First-principles data

An O atom (bonded to C, and to Hf of the surface) of intact adsorbed CF3COOH on bare monoclinic-phase HfO2 (-111) substrate (coverage 0.76 per nm²) was studied in HSE06 ΔSCF on r²SCAN+rVV10 geometries (remark: its lab check passed, but had no case like this; at best metastable, as a reacted form is lower; a bond of the surface opens), where its core-level O 1s binding energy (from the vacuum level of the adsorbate-free surface, calibrated to one measured line) equals 536.69 eV and its core-level O 1s binding-energy shift (relative to the substrate's own line) equals 1.21 eV.
planar-constrained hexagonal h-AlN with 8.33% of the cations replaced by Sr and 8.33% by Ge (stress-free, one quasi-random Al40Sr4Ge4N48 cell) was studied in DFT (LDA) (remark: the same calculation in HSE06 missed its lab check), where its calculated band gap (counting any defect levels) equals 2.12 eV.
Within DFT-r2SCAN, S substituting for O complexed with Sn substituting for Si in alpha-quartz silicon dioxide in P3_221, #154 (net spin 0 μB at charge +2 and 1 μB at charge +1, in a metastable form at charge +2) (remark: it has rearranged away from the named sites; one charge is never the lowest (negative U); one charge would lose its carrier to a band) is found to have a mass-weighted displacement ΔQ between the charge states (+2/+1) of 14.45 amu^½ Å and a largest displacement of an atom between the charge states (+2/+1) of 1.03 Å.
Within harmonic transition-state theory on r²SCAN+rVV10//rev-vdW-DF2, SiIN(CH3)2* → SiN(CH3)2* + I* on the Si/Ti-terminated C54-TiSi2(131) surface (lattice parameters a < b < c) (remark: the same calculation in rev-vdW-DF2 missed its lab check on barriers; a bond is so stretched that an adsorbate may be little more than its pieces) is found to have a log10 of the forward rate constant in s⁻¹ (200 °C) of 7.7, a log10 of the forward rate constant in s⁻¹ (300 °C) of 8.6 and a log10 of the forward rate constant in s⁻¹ (400 °C) of 9.2.
Within PBEsol on HSE06 geometries, C substituting for O in β-gallia in C2/m, #12 (charge -1, spin 1/2, on the O site with 3 Ga at a mean 1.87 Å, about Cs symmetry, nucleus: C with 3 Ga at 1.87 to 1.90 Å, part of the defect and with the most spin) is found to have an isotropic ¹³C hyperfine coupling a of 71.3 MHz, an axial ¹³C hyperfine coupling b (A∥ = a + 2b) of 64.7 MHz and a net spin on the atom (in its Voronoi cell) of 0.751 electrons.
Within ωB97X-D3(BJ), the ligand redistribution WO2Cl2(g) + Ga(CH3)3(g) → WO2(CH3)Cl(g) + Ga(CH3)2Cl(g) is found to have a W-C distance (new bond in the first product) of 2.10 Å, a W-C Mayer bond order (new bond in the first product) of 1.06, a Hirshfeld charge on the W in the first product of 0.79 e, a Ga-Cl distance (new bond in the second product) of 2.17 Å, a Ga-Cl Mayer bond order (new bond in the second product) of 1.04 and a Hirshfeld charge on the Ga in the second product of 0.53 e.
Within DFT-r2SCAN, an In atom (bonded to 6 O; 3.45 Å from the defect) at an O vacancy (charge +2; the missing O was bonded to 1 Ga and 3 Zn; nearest metals Zn at 2.0 Å, Zn at 2.0 Å, Ga at 2.2 Å, Zn at 2.8 Å and Ga at 3.0 Å) in a-InGaZnO (In:Ga:Zn = 1:3:6) (remark: not checked against measurements; a learned potential made the glass; includes a lasting rearrangement of the glass; without the cell's charged background, about 0.2 eV higher per unit of positive charge; with the core hole its sign may differ) is found to have an initial-state In 1s binding-energy shift (relative to its element's mean in the defect-free film) of -0.11 eV and an initial-state In 1s binding-energy shift (relative to the same atom without the defect) of -0.12 eV.
Within RPBE//rev-vdW-DF2, the reaction SiF* → F* + Si* on Ir(100) is found to have an activation barrier from the adsorbed reactant of 2.42 eV.
Within rev-vdW-DF2, an adsorbed Cl atom on Al/Co-terminated CoAl(110) in the presence of preadsorbed Co (17.6 atoms nm⁻²) (0.91 nm² cell) is found to have a shortest bond from adsorbate Cl to surface Co of 2.27 Å.
Within PBEsol ΔSCF on r²SCAN+rVV10 geometries, a Cl atom (in Cl3Si; bonded to Si; accepting 2 H bonds from N; one of 3 alike) of the adsorbed product of the step N-H* + SiCl4 → N-SiCl3* + HCl on TiN(111), with a full layer of NH in the places of the next N (coverage 1.08 per nm²) (remark: its lab check passed, but had no case like this; an idealized termination; the product may have lower forms) is found to have a core-level Cl 2p3/2 binding energy (from the Fermi level, calibrated to one measured line) of 200.43 eV.
Within optB88-vdW//rev-vdW-DF2, AlH(dmap) adsorbed on Al/Cu-terminated η2-CuAl(001) (axes b < c < a) (dmap: 1-dimethylamino-2-propoxide) (remark: the same calculation in rev-vdW-DF2 missed its lab check) is found to have a formation energy (against Al(s), CH4(g), H2O(g), NH3(g) and H2(g)) of 1.19 eV.
Within PBEsol ΔSCF on r²SCAN+rVV10 geometries, an O atom (in C2H7O3Ti; bonded to C and Ti) of the adsorbed product of the step O-Ti(OMe)3* + H2O → O-Ti(OH)(OMe)2* + MeOH (earlier: Ti(OMe)4 monomer binds at O-H and loses OMe as MeOH) on OH-terminated anatase TiO2(001) (4.7 terminal OH nm⁻²) (coverage 0.78 per nm²) (remark: its lab check passed, but had no case like this; the real surface's full reconstruction is left out; the product may have lower forms) is found to have a core-level O 1s binding energy (from the vacuum level of the adsorbate-free surface, calibrated to one measured line) of 536.89 eV and a core-level O 1s binding-energy shift (relative to the substrate's own line) of 1.20 eV.
O interstitial at the 1/2⟨111⟩ screw dislocation in cubic niobium metal in Im-3m, #229 (Burgers vector 1/2⟨111⟩, line along ⟨111⟩, one defect per 8.5 Å of line) was studied in DFT-PBEsol, where its distance from O to its nearest atom (at the core) equals 2.07 Å, its Löwdin charge of O (at the core) equals -0.53 e, its distance of its best site from the core's centre equals 3.7 Å and its excess Voronoi volume of its best site in the clean core equals 1.1 %.
Within transition-state theory on r²SCAN+rVV10, the reaction BH2* + H* → BH* + H2(g) (elimination from an adsorbed fragment; the group's H leaves with the other site's H) at two neighbouring atoms of a step's edge (Si-BH2 and Si-H) on otherwise hydrogen-terminated Si(001) 2x1 surface with non-rebonded SB-type steps (4.73 nm² cell) (remark: not checked against measurements; a spin crossing wasn't calculated) is found to have a log10 of the rate constant of crossing the barrier in s⁻¹ (400 °C) of -5.6, a log10 of the rate constant of crossing the barrier in s⁻¹ (600 °C) of -1.3, a log10 of the rate constant of crossing the barrier in s⁻¹ (800 °C) of 1.4 and a log10 of the rate constant of crossing the barrier in s⁻¹ (1000 °C) of 3.3.
An ordered monolayer of the carboxylic acid C12H22O2 (R-COOH → RCOO* + ½ H2, R = undec-10-enyl) on pristine (111) facet of Pt (4.28 molecules per nm², 2 per cell) was studied in rev-vdW-DF2 (remark: this kind of calculation missed its lab check; such changes were mostly too negative), where its change in work function on coating equals -1.70 eV.
a bilayer of ZrSSe (Se-Zr-S from the bottom) on ZrSe2 midway between AbC AbC and AbC BcA stacking (sites lettered from the bottom, anions in capitals, strained to a common lattice) was studied in optB86b-vdW (remark: not checked against measurements; sensitive to the choice of valence shells), where its energy relative to AbC AbC stacking equals 34.20 meV per unit cell and its interlayer spacing between the facing atomic planes equals 3.160 Å.
Within LAK on r²SCAN geometries, a Ga atom (bonded to 5 O; 3.94 Å from the defect) at an O vacancy holding one H (charge +1; as H on metal; the missing O was bonded to 1 In and 2 Ga; nearest metals Ga at 1.9 Å, In at 2.2 Å, Ga at 2.3 Å, Ga at 3.1 Å and Ga at 3.7 Å) in amorphous In-Ga oxide (In:Ga = 1:2) (remark: such values missed their lab check; a learned potential made the glass) is found to have a quadrupole coupling C_Q of ⁷¹Ga of 16.9 MHz.
the reaction SiCl4* → SiCl3* + Cl* on Si-terminated tetragonal WSi2(112) precovered with 14.5 Si per nm² (1.24 nm² cell) was studied in rev-vdW-DF2 (remark: this method missed its lab check on clean surfaces' barriers; an adsorbed state may be short-lived; the search may have missed a lower arrangement of the layer; the saddle is mainly another motion than the bond's breaking), where its activation barrier from the adsorbed reactant equals 0.42 eV.
Within PBEsol on HSE06 geometries, B on Al's site next to S on N's site in wurtzite AlN in P63mc (charge 0, spin 1/2, about Cs symmetry, nucleus: Al with 4 N at 1.87 to 1.93 Å, 3.09 Å from the atom with the most spin, mean of 2 alike) (remark: this charge is never the stable one; the sign means little, as η is near 1) is found to have a quadrupole coupling eQVzz/h of ²⁷Al of 1.78 MHz.
a freestanding (101)-oriented rutile GeO2 (P42/mnm) film 6 cation layers thick (2×1 cell, with 2 × (O replaced by 2 F) on each face per 46 Å² cell) was studied in r²SCAN+rVV10 (remark: not checked against measurements), where its mean bond length of O bound to 3 cations (at the surface) equals 1.91 Å and its mean Bader charge of O bound to 3 cations (at the surface) equals -1.28 e.
Within RPBE on rescaled rev-vdW-DF2 geometries, Pd-substituted Al(111) (one host atom replaced in the top layer) (remark: the same calculation in rev-vdW-DF2 missed its lab check on pure metals) is found to have a substitution energy (Pd taken from solid Pd, Al returned to solid Al) of -1.49 eV and a segregation energy (from the like site 4.7 Å deep, negative if this site is favored) of -0.04 eV.
La substituting for Zr complexed with N substituting for O in zircon-type ZrSiO4 (charge 0, spin 1, about Cs symmetry, nucleus: O with 1 Si at 1.63 Å and 2 Zr at 2.15 to 2.30 Å, 2.59 Å from the atom with the most spin, mean of 2 alike) was studied in r²SCAN on HSE06 geometries (remark: the ground state is unsure), where its quadrupole coupling eQVzz/h of ¹⁷O equals -2.18 MHz and its net spin on the atom (in its Voronoi cell) equals 0.075 electrons.
Ru(chd)(CO)3* → Ru(cyclo[CH2CHCHCHCHCH])(CO)3* + H* (chd = 1,3-cyclohexadiene) on Ru(10-15) with a preadsorbed CO layer of 5.9 per nm² (1.69 nm² cell, chd: 1,3-cyclohexadiene) was studied in optB88-vdW//rev-vdW-DF2 (remark: the same calculation in rev-vdW-DF2 missed its lab check on clean surfaces' barriers; an adsorbate's ring lies on the surface, and has nearly left its metal; an adsorbed state may be short-lived; the barrier may be far too high, as the path may not begin at the reactant's lowest pose), where its reverse activation barrier from the separately adsorbed products equals 2.57 eV.
An O atom (neighbours Ga at 1.84 Å (which has 4 O), Ga at 1.92 Å (5 O), Ga at 2.01 Å (6 O); 2.8 Å from the defect) at an O vacancy holding one H (charge -1; as H on metal; the missing O was bonded to 3 Ga; nearest metals Ga at 1.9 Å, Ga at 2.1 Å, Ga at 2.2 Å, Ga at 3.2 Å and Ga at 3.3 Å) in amorphous indium gallium oxide with an atomic In:Ga ratio of 1:5 was studied in LAK on r²SCAN geometries (remark: such values missed their lab check; a learned potential made the glass; metals trap two of the electrons, and in HSE06 such forms are almost never as stable as charge +1), where its quadrupole coupling C_Q of ¹⁷O equals 4.34 MHz and its field-gradient asymmetry η equals 0.53.